First-principles data

crystal  symmetry  case  method  remark  density of states within about 0.4 eV of the Fermi level [states/eV per atom]
HfTiSi$_{3}$Ge  Cm  -  r²SCAN  -  0.273
Co$_{3}$NiSi$_{8}$  I4/mmm  neutral Ni self-interstitial, periodic cell with 24 atoms  PBE  -  0.237
NiAs-type NiTe  P6$_{3}$/mmc  ε$_{biaxial}$ = +0.5%, strain plane (0001)  rev-vdW-DF2  -  0.616
HfZrN$_{2}$  P3m1  -  PBEsol  -  0.250
Ge$_{3}$Si$_{3}$C$_{2}$  P3m1  Sn at the Ge position (next to 1 Ge and 3 Si), 1 out of 12  GFN1-xTB (tight binding)  -  0.234
MoSn$_{3}$O$_{8}$  Cmmm  P at the O position (site 1 of 3), 12.5% P substitution  PBE  -  0.163
IrPtSi$_{2}$  Pmn2$_{1}$  Ru at the Ir position, 25% Ru substitution  AM05  doubtful: the average over energy may be far from the value at the Fermi level itself, and can even change the other way  0.187
A15 Mo$_{3}$Al  -  -  PBE  -  0.441